ordered Al2S1.5Se1.5 (space group P2/m), -0.75% uniaxial strain along [100] by PBE+D3(BJ) => longest distance from Se to its first shell of neighbours 2.710 Å, mean transverse strain 0.172 %
Al2B2N3Sb (space group Amm2) by r2SCAN+rVV10 => density of states within about 0.2 eV of the Fermi level 0.160 states/eV per atom
TiTaCo8Cu2 (space group R3m), -2% uniaxial strain along [0001] by MACE-MPA-0 (machine-learned potential) => energy relative to the unstrained cell 3.732 meV/atom, uniaxial stress, positive in tension -4.968 GPa
Zr2CoNiSi4 (space group Pm), +0.75% biaxial strain in the (001) plane by DFT (LDA) => density of states within about 0.2 eV of the Fermi level 0.349 states/eV per atom